Crystal, Case, Functional, Remark, "P 2p3/2 binding energy (referenced to the vacuum level of the adsorbate-free surface, calibrated to one measured line) [eV]", XPS chemical shift of P 2p3/2 from the substrate component [eV]
clean InP(110), "surface P atom (bonded to 3 In, and to Hf of the adsorbate; 0.3 Å below the adsorbate-free surface's top heavy atom) beside the adsorbed product of the step HfCl4 → HfCl3* + Cl*, adsorbed at an areal density of 0.68/nm²", HSE06 ΔSCF on r²SCAN+rVV10 geometries, "its lab check passed, but had no case like this; the product may have lower forms", 133.67, 0.33